r²SCAN gives Ca4BiTe2Br (Cccm) an electron effective mass of 0.35 m₀.

HSE06+D3 predicts that C2H6Cd (P21/c) (+4.5% shear strain between [010] and [100]) has an electron effective mass of 0.92 m₀.